Calculated properties

V2W (P-3m1) by r2SCAN -> magnitude of the V spin magnetic moment with spin-orbit coupling 0.11 Bohr magnetons, total spin magnetic moment with spin-orbit coupling 0.23 μB per formula unit
Sc2WRu5B2 (#127) by r2SCAN -> shear modulus μ 124 GPa, modulus of elasticity in tension 319 GPa, negative ratio of transverse to axial strain 0.29, theoretical density 9.95 g/cc, bulk modulus 254 GPa, A^U 0.07
Sr3Y2PuN6 (#12) by r2SCAN -> site-projected magnetic moment of Pu 2.47 Bohr magnetons
Sr3RuO6 (#148) by r2SCAN -> Sr-4d N(E_F) per eV per Sr atom 0.080, Ru-4d N(E_F) per eV per Ru atom 2.16, O-2p N(E_F) per eV per O atom 0.51
Er3Fe2Ge3 (#63) by r2SCAN -> mean Er Bader volume 16.7 Å3, mean Fe Bader volume 16.1 Å3, mean Ge Bader volume 23.5 Å3
MnAlF5 (#71) by r2SCAN+U shifted to the HSE06 gap -> refractive index at 589 nm for light polarized along a 1.43, RI at 589 nm (along b) 1.41, RI at 589 nm (along c) 1.42
Cs3Tl2I3Br2 (#139) by r2SCAN+rVV10 -> ΔH_f -1.33 eV/atom
LaZrSb2 (#166) by r2SCAN+rVV10 (remark: metallic, and in good metals electrons carry most of the heat) -> B/G ratio 1.92, longitudinal wave velocity 4.38 km s⁻¹, v_t 2.43 km s⁻¹, average sound velocity 2.71 km s⁻¹, Debye temperature T_D 262 K, κ_min 0.54 W/(m K)